DFT results

When the (100) surface of Zr$_{4}$TiIn$_{3}$ (space group #139) (10.8 Å film) is calculated with HSE03, the vacuum work function is 3.8 eV.
When the (100) surface of Pd$_{5}$Au$_{2}$Te (space group #139) (6.1 Å film) is calculated with PBEsol, the vacuum work function is 5.0 eV.
We ran LDA on the (101) surface of BaPt2Al2 (space group I4/mmm) (8.0 Å film) and found that its vacuum work function is 4.3 eV.
When the (001) surface of Ca$_{3}$Ir$_{2}$Zn$_{3}$ (space group #63) (22.2 Å film) is calculated with MGGAC, the vacuum work function is 3.9 eV.
When the (100) surface of RuCoNi (space group #12) (15.7 Å film) is calculated with SOGGA (remark: doubtful), the vacuum work function is 4.5 eV.
When the (10$\bar{1}$0) surface of La$_{3}$AgAl$_{3}$Ge$_{2}$ (space group #189) (12.6 Å film) is calculated with r2SCAN, the vacuum work function is 2.4 eV.
When the (11$\bar{2}$0) surface of Ti$_{2}$CAs (space group #166) (4.8 Å film) is calculated with HSE06, the vacuum work function is 4.4 eV.
When the (10$\bar{1}$0) surface of HfPtGe (space group #189) (5.8 Å film) is calculated with HSE06, the vacuum work function is 4.0 eV.
We ran vdW-DF-cx on the (100) surface of TiNiGeSi (space group #31) (5.8 Å film) and found that its vacuum work function is 4.3 eV.
We ran HISS on the (110) surface of CaMg$_{4}$La$_{5}$ (space group #123) (8.3 Å film) and found that its vacuum work function is 3.1 eV.
When the (11-20) surface of TiCu2Al4 (space group R3m) (7.0 Å film) is calculated with HSE06, the vacuum work function is 3.9 eV.
When the (010) surface of HfTiNi2 (space group P21/m) (9.9 Å film) is calculated with r2SCAN+rVV10, the vacuum work function is 4.2 eV.